Simulation summary

With r²SCAN+D3(BJ), we obtain for the point defect La_i[0] in LaYGa2Al2 in P-3m1, no. 164 (24-atom cell, from the pure elements) a defect formation energy of 1.8 eV.

Calculations on the point defect V_Pt[0] (next to 10 Ni and 2 Pt) in Pt3Ni5 in Cmmm, no. 65 (32-atom cell, Pt-rich) with PET-OMat-S (machine-learned potential) yield a defect formation energy of 1.7 eV.

With optB88-vdW, we obtain for the point defect V_Ge[0] (site 1 of 3) in La2Pd3RuGe4 in P-4m2, no. 115 (30-atom cell, from the pure elements) (remark: doubtful: it includes the strain energy of another functional's geometry) a defect formation energy of 0.8 eV.

With PBEsol, we obtain for a neutral Pd vacancy (5-fold site) in CaPd2GeSi in P4/nmm (30-atom cell, from the pure elements) a defect formation energy of 1.6 eV.

Calculations on the point defect V_Ga[0] (next to 3 As and 1 Sb) in In2Ga4As5Sb in C2, no. 5 (24-atom cell, from the pure elements) with optB88-vdW (remark: doubtful: it includes the strain energy of another functional's geometry) yield a defect formation energy of 1.7 eV.

With HSE06, we obtain for the point defect Y_Sc[0] (site 5 of 6) in YSc6GaN8 in Pmm2, no. 25 (32-atom cell, from the pure elements) (remark: doubtful: it includes the strain energy of another functional's geometry) a defect formation energy of 1.1 eV.

With BLYP, we obtain for a neutral Ga-on-Pt antisite (4-fold site) in Sr2IrPt3Ga4 in P-4m2 (30-atom cell, from the pure elements) (remark: doubtful: it includes the strain energy of another functional's geometry) a defect formation energy of 1.8 eV.

With r²SCAN+SOC, we obtain for the point defect Al_i[0] in La2AlSi in Amm2, no. 38 (48-atom cell, from the pure elements) a defect formation energy of 1.9 eV.

With PET-MAD-S 1.6 (machine-learned potential), we obtain for the point defect V_Ag[0] (site 1 of 2) in Ag2CdSnS4 in Pm, no. 6 (32-atom cell, from the pure elements) a defect formation energy of 0.9 eV.

With PET-OMat-S (machine-learned potential), we obtain for the point defect V_Zr[0] (16-fold site) in Zr4SiC2 in P21/m, no. 11 (28-atom cell, from the pure elements) a defect formation energy of 3.8 eV.

Calculations on the point defect V_Li[0] in Li6PO5Cl in F-43m, no. 216 (52-atom cell, from the pure elements) with PBEsol+D3 (remark: doubtful: it includes the strain energy of another functional's geometry) yield a defect formation energy of 5.1 eV.

Calculations on the point defect Ti_Al[0] (11-fold site) in TiIrAl5 in P4/mmm, no. 123 (28-atom cell, from the pure elements) with PET-MAD-S 1.6 (machine-learned potential) yield a defect formation energy of 0.2 eV.

Calculations on the point defect V_Cd[0] (site 2 of 3) in Cd5Se3Te2 in I-4m2, no. 119 (30-atom cell, from the pure elements) with MACE-MPA-0 (machine-learned potential) yield a defect formation energy of 2.1 eV.

Calculations on the point defect V_Sn[0] (site 2 of 4) in Sn4S3Se2Te3 in P3m1, no. 156 (36-atom cell, from the pure elements) with r²SCAN (remark: doubtful: it includes the strain energy of another functional's geometry) yield a defect formation energy of 0.3 eV.

Calculations on the point defect Mn_Co[0] in Co2Mn3O8 in C2/m, no. 12 (26-atom cell, from the pure elements) with r²SCAN+rVV10 (remark: doubtful: it includes the strain energy of another functional's geometry) yield a defect formation energy of -1.8 eV.

With SevenNet-l3i5+D3(BJ) (machine-learned potential), we obtain for the point defect Cu_i[0] in Bi3SbSTe5 in Cm, no. 8 (30-atom cell, from the pure elements) a defect formation energy of 0.5 eV.

Calculations on the point defect S_Se[0] (site 2 of 3) in TaW3S2Se6 in P-6m2, no. 187 (48-atom cell, from the pure elements) with rev-vdW-DF2 (remark: doubtful: it includes the strain energy of another functional's geometry) yield a defect formation energy of -0.7 eV.

Calculations on the point defect V_Se[0] (site 1 of 5) in In5Ga3Te3Se5 in P1, no. 1 (32-atom cell, from the pure elements) with rVV10 yield a defect formation energy of 2.1 eV.

Calculations on the point defect Sc_Y[0] in YScCSe in R3m, no. 160 (64-atom cell, from the pure elements) with PET-MAD-S 1.6 (machine-learned potential) yield a defect formation energy of 0.1 eV.

With PBEsol, we obtain for a neutral Zn-on-Sc antisite (13-fold site) in YSc2Zn in P4mm (32-atom cell, from the pure elements) a defect formation energy of 0.0 eV.

Calculations on the point defect Zr_Hf[0] in Hf3ZrC4 in Pm-3m, no. 221 (64-atom cell, from the pure elements) with PET-MAD-S 1.6 (machine-learned potential) yield a defect formation energy of 0.1 eV.

Calculations on the point defect Pb_In[0] in a sheet of In2PbF4 (28-atom cell, from the pure elements) with r²SCAN+rVV10 yield a defect formation energy of 1.5 eV.

Calculations on the point defect Ti_Ni[0] in TiNiGe in P4/nmm, no. 129 (24-atom cell, from the pure elements) with HSE06 (remark: doubtful: it includes the strain energy of another functional's geometry) yield a defect formation energy of 0.8 eV.

Calculations on the point defect Ag_Ca[0] in CaAg2 in Imma, no. 74 (24-atom cell, Ag-rich) with r²SCAN+D4 yield a defect formation energy of 0.9 eV.

With PBEsol, we obtain for the point defect V_Ti[0] (site 3 of 3) in Ti3Nb2CN4 in I4mm, no. 107 (50-atom cell, from the pure elements) (remark: doubtful) a defect formation energy of 3.2 eV.

Calculations on a neutral In vacancy (site 3 of 3) in In3Ga4AlN8 in R3m (48-atom cell, from the pure elements) with PBEsol yield a defect formation energy of 6.0 eV.

Calculations on the point defect S_i[0] in Y3SeS2 in P-3m1, no. 164 (24-atom cell, from the pure elements) with PBEsol yield a defect formation energy of 1.5 eV.

Calculations on a neutral Hf vacancy (13-fold site) in Hf4O in R-3 (30-atom cell, O-rich) with HSE06 (remark: doubtful: it includes the strain energy of another functional's geometry) yield a defect formation energy of 1.9 eV.

With PET-MAD-S 1.6 (machine-learned potential), we obtain for a neutral Al vacancy (next to 8 Al, 3 Nb and 1 W) in TiNb2WAl12 in Cmm2 (48-atom cell, from the pure elements) a defect formation energy of 1.9 eV.

With HSE06, we obtain for a neutral As-on-P antisite in Al2PAs in R-3m (32-atom cell, from the pure elements) (remark: doubtful: it includes the strain energy of another functional's geometry) a defect formation energy of 0.2 eV.

Calculations on a neutral Pt vacancy in YScRhPt in P4mm (32-atom cell, from the pure elements) with r²SCAN+SOC yield a defect formation energy of 2.1 eV.

Calculations on the point defect Ta_Li[0] in LiTaIrAl in F-43m, no. 216 (32-atom cell, from the pure elements) with PET-OMat-S (machine-learned potential) yield a defect formation energy of 2.0 eV.